{"compound": "CdZnTe2", "space_group": "P3m1", "system": "(11-20) surface, 11.3 Å film", "method": "DFT-PBE", "VBM depth below vacuum [eV]": 5.32}